At the PBEsol level, hexagonal Ti6RuTeSe (P-6, hexagonal) shows a near-Fermi-level density of states (DOS, window half-width ≈ 0.4 eV) of 0.951 states/eV per atom.
According to r2SCAN, hexagonal Ti2PtAl3 (P63/mmc, hexagonal) (+3% equibiaxial strain in (0001), other strain components zero) (remark: doubtful) has a net magnetization of 0.5 μ_B/atom.
According to TM, Pb3Au2Zn2P4 (P-3m1) has an atomic volume of 21 Å³/atom.
At the PBEsol+D3 level, tetragonal Zn5SeTe4 (I-4, tetragonal) shows a hole effective mass (harmonic mean over directions) of 0.203 m0.
According to GW (G0W0 from PBE), cubic Ge3Cl8 (F-43c, cubic) (at p = 2 GPa) has a calculated bandgap of 5.9 eV.
According to r2SCAN, hexagonal Ti2Sn (P63/mmc, hexagonal) (shear strain of +3.6% between the [1-100] and [0001] directions) has a strain energy of 4.210 meV per atom and a τ_shear of 2.045 GPa.
At the SevenNet-0 (machine-learned potential) level, orthorhombic TaMoRuCo5 (Pmm2, orthorhombic) (remark: without LO-TO splitting) shows a highest optical phonon frequency at Γ of 208 1/cm.
According to PBEsol, Ag ((111) in-plane biaxial strain of -0.75%) (remark: doubtful: the k-mesh, or the interpolation on it, may be too coarse) has a strain energy of 1.149 meV per atom and an average in-plane stress (tensile positive) of -1.637 GPa.
According to r²SCAN+rVV10, monoclinic Ti2SSe3 (Pm, monoclinic) has an atomic volume of 21 Å³/atom.
According to PET-MAD-S 1.6 (machine-learned potential), Y2Ga2Sn2N (I4/mmm) has an elastic constant C44 of 16.74 GPa, a Hill-averaged Poisson ratio of 0.287, a polycrystalline longitudinal sound velocity of 3.997 km/s, a shear sound speed (polycrystalline) of 2.183 km/s and a Debye temperature from elastic constants of 262.3 K.
At the r2SCAN level, rhombohedral Sn3Ge2SiN8 (R3m, rhombohedral) (ε_[1-100] = +1%, uniaxial) shows an electron effective mass m* of 0.21 m0.
According to optB86b-vdW, tetragonal PdAu2Zn5 (I4/mmm, tetragonal) (at p = 12 GPa) has a calculated bandgap of 0.0 eV.
At the PET-OMat-S (machine-learned potential) level, trigonal AlMoN2 (P-3m1, trigonal) shows a GH of 198.7 GPa, an aggregate Young's modulus Y (VRH) of 485.1 GPa, an elastic constant C11 of 528.5 GPa, an elastic constant C12 of 143.7 GPa, an elastic constant C13 of 140.4 GPa and an elastic constant C33 of 720.4 GPa.
According to r2SCAN, LiCuZnHfS4 (P222) (-2% uniaxial strain along [010]) has an atomic volume of 20 Å³/atom.
According to r2SCAN, tetragonal Ga2Al4P3Sb3 (P-4m2, tetragonal) (P-4m2 ordering, 44% unlike pairs) has an atomic volume of 25 Å³/atom.
According to SG4, orthorhombic CuAlTe2 (Pmn21, orthorhombic) has a GH of 22.12 GPa, an aggregate Young's modulus Y (VRH) of 58.61 GPa, a Hill-averaged Poisson ratio of 0.325, a polycrystalline longitudinal sound velocity of 3.993 km/s and a shear sound speed (polycrystalline) of 2.035 km/s.